Computed values

When a C atom (in C6H14N; bonded to 3 H and C; one of 4 alike) of the adsorbed product of the step SiH3(NiPr2) → SiH3* + NiPr2* on clean (0001) surface of ruthenium (adsorbed at an areal density of 0.99/nm²) is calculated with r²SCAN ΔSCF on r²SCAN+rVV10 geometries (remark: not checked against measurements; the product may have lower forms), the C 1s BE shift due to initial-state effects (reference: C attached to 3 H and one other C in an isolated SiH3(NiPr2) molecule, after addition of the work function of the surface without adsorbate) is 1.33 eV.